{"compound": "CsCl-type NiAl bicrystal misoriented by 35.4° with Al-for-Ni substitution at its asymmetric Σ27 (1 -4 1)/(-11 -4 5) boundary", "system": "lowest arrangement found, 1.92 antisite atoms per nm²", "method": "LAK + Landauer transport", "remark": "the same calculation in r2SCAN missed its lab check on pure metals' clean boundaries; includes any change in the boundary's own structure", "specific resistance added to the clean boundary's [fΩ m²]": -0.028}
{"compound": "substitutional Mg on Al sites at the θ-CuAl2 (101)[010] symmetric tilt boundary", "system": "1.08 solute atoms per nm²", "method": "PBEsol + Landauer transport", "remark": "the same calculation in r2SCAN missed its lab check on pure metals' clean boundaries; a lower structure of the clean boundary exists; may not be converged", "specific resistance added to the clean boundary's [fΩ m²]": 0.020, "specific resistance [fΩ m²]": 0.657, "mean electron reflection probability [%]": 39.9, "Landauer conductance per area [×10¹⁵ S/m²]": 0.6077}
{"compound": "Ru-site Co in the Σ5 (310)/[001] symmetric tilt GB of RuAl with the CsCl structure", "system": "3.55 solute atoms per nm²", "method": "r2SCAN + Landauer transport", "remark": "this method missed its lab check on pure metals' clean boundaries; what a magnetic solute adds depends strongly on the functional; may not be converged", "specific resistance added to the clean boundary's [fΩ m²]": -0.3, "specific resistance [fΩ m²]": 2.10, "mean electron reflection probability [%]": 73.2, "Landauer conductance per area [×10¹⁵ S/m²]": 0.3492}
{"compound": "O atom occupying a grain-boundary interstice in hcp Ru, asymmetric 64° boundary, (8 -9 1 12)/(3 2 -5 -18)", "system": "site ranked 151 of 159 from the most stable by a learned potential, 0.8 solute atoms per nm²", "method": "LAK + Landauer transport", "remark": "the same calculation in r2SCAN missed its lab check on pure metals' clean boundaries", "specific resistance added to the clean boundary's [fΩ m²]": 0.066, "specific resistance [fΩ m²]": 0.764, "mean electron reflection probability (incident from the (8 -9 1 12) grain) [%]": 56.1, "mean electron reflection probability (incident from the (3 2 -5 -18) grain) [%]": 57.9, "Landauer conductance per area [×10¹⁵ S/m²]": 0.7453}
{"compound": "Ru in the Σ = 5 (310) symmetric tilt boundary of fcc Rh, tilt axis [001]", "system": "substituting for Rh, 4.38 solute atoms per nm²", "method": "LAK + Landauer transport", "remark": "the same calculation in r2SCAN missed its lab check on pure metals' clean boundaries; may not be converged", "specific resistance added to the clean boundary's [fΩ m²]": 0.047, "specific resistance [fΩ m²]": 0.549, "mean electron reflection probability [%]": 56.7, "Landauer conductance per area [×10¹⁵ S/m²]": 1.033}
{"compound": "copper at the symmetric [001] tilt boundary Σ13 (510) of bcc molybdenum", "system": "interstitial, 1.32 solute atoms per nm²", "method": "PBEsol + Landauer transport", "remark": "the same calculation in r2SCAN missed its lab check on pure metals' clean boundaries; may not be converged", "specific resistance added to the clean boundary's [fΩ m²]": 0.027, "specific resistance [fΩ m²]": 0.587, "mean electron reflection probability [%]": 42.7, "Landauer conductance per area [×10¹⁵ S/m²]": 0.7282}
{"compound": "Ag at the Σ17 (410)[001] symmetric tilt grain boundary in fcc Cu", "system": "substituting for Cu, 1.26 solute atoms per nm²", "method": "PBEsol + Landauer transport", "remark": "the same calculation in r2SCAN missed its lab check on pure metals' clean boundaries; may not be converged", "specific resistance added to the clean boundary's [fΩ m²]": 0.009, "specific resistance [fΩ m²]": 0.137, "mean electron reflection probability [%]": 13.5, "Landauer conductance per area [×10¹⁵ S/m²]": 0.9852}
{"compound": "S at the Σ5 (310)[001] symmetric tilt grain boundary in fcc Ir", "system": "interstitial, 1.07 solute atoms per nm²", "method": "r2SCAN + Landauer transport", "remark": "this method missed its lab check on pure metals' clean boundaries; may not be converged", "specific resistance added to the clean boundary's [fΩ m²]": -0.015, "specific resistance [fΩ m²]": 0.775, "mean electron reflection probability [%]": 61.3, "Landauer conductance per area [×10¹⁵ S/m²]": 0.7913}
{"compound": "B impurity at the bcc W Σ9 (114)[1-10] symmetric tilt GB", "system": "interstitial, 2.35 solute atoms per nm²", "method": "LAK + Landauer transport", "remark": "the same calculation in r2SCAN missed its lab check on pure metals' clean boundaries; may not be converged", "specific resistance added to the clean boundary's [fΩ m²]": -0.14, "specific resistance [fΩ m²]": 1.40, "mean electron reflection probability [%]": 51.8, "Landauer conductance per area [×10¹⁵ S/m²]": 0.3694}
{"compound": "Si occupying Ti sites at the (011) twin plane in C54 TiSi2", "system": "3.53 solute atoms per nm², with a the shortest axis and c the longest", "method": "r2SCAN + Landauer transport", "remark": "this method missed its lab check on pure metals' clean boundaries; may not be converged", "specific resistance added to the clean boundary's [fΩ m²]": 0.822, "specific resistance [fΩ m²]": 1.65, "mean electron reflection probability [%]": 50.2, "Landauer conductance per area [×10¹⁵ S/m²]": 0.3044}